Calculated properties

## FeAsP (P2₁/c, No. 14)
r2SCAN meta-GGA results
mean electron mass: 1.30 m_e